Simulation summary

Q: What does r2SCAN+U+rVV10 give for SrCaCuO2I2 [#104]?
A: The depth of a free layer's highest filled level below the vacuum's is 6.55 eV, the step in the vacuum level across a free layer is 0.14 eV, the calculated excess of a free layer's band gap over the crystal's is -0.04 eV, the net moment of a free layer is 0 μB per nm² and the exfoliation energy is 10.9 meV/Å².

Task: estimate the optB86b-vdW result for Cs2La2AsS2 [#166].
Answer: depth of a free layer's highest filled level below the vacuum's 2.51 eV, step in the vacuum level across a free layer 0.00 eV, calculated excess of a free layer's band gap over the crystal's 0.00 eV, net moment of a free layer 0 μB per nm² and exfoliation energy 20.4 meV/Å²

Q: What does r2SCAN+rVV10 give for Ca4Ag4Bi4Ge4(OH)3Se14Cl [#2]?
A: The depth of a free layer's highest filled level below the vacuum's is 2.53 eV, the step in the vacuum level across a free layer is 0.00 eV, the calculated excess of a free layer's band gap over the crystal's is 0.01 eV, the net moment of a free layer is 0 μB per nm² and the exfoliation energy is 23.6 meV/Å².

Task: estimate the r2SCAN+rVV10 result for NaCaSn3GeAs4 [#160].
Answer: depth of a free layer's highest filled level below the vacuum's 4.54 eV, step in the vacuum level across a free layer 0.49 eV, calculated excess of a free layer's band gap over the crystal's 0.00 eV, net moment of a free layer 0 μB per nm² and exfoliation energy 68.6 meV/Å²

Task: estimate the rev-vdW-DF2 result for YCI [#14].
Answer: depth of a free layer's highest filled level below the vacuum's 4.56 eV, step in the vacuum level across a free layer 0.00 eV, calculated excess of a free layer's band gap over the crystal's 0.00 eV and net moment of a free layer 0 μB per nm²

Task: estimate the r2SCAN+rVV10 result for Mo9S2 [#139].
Answer: depth of a free layer's highest filled level below the vacuum's 4.62 eV, step in the vacuum level across a free layer 0.00 eV, calculated excess of a free layer's band gap over the crystal's 0.00 eV and net moment of a free layer 0 μB per nm²

Q: What does r2SCAN+rVV10 give for Pb11In6SnTe12I6 [#8]?
A: The depth of a free layer's highest filled level below the vacuum's is 4.14 eV, the step in the vacuum level across a free layer is 0.04 eV, the calculated excess of a free layer's band gap over the crystal's is 0.74 eV, the net moment of a free layer is 0 μB per nm² and the exfoliation energy is 25.8 meV/Å².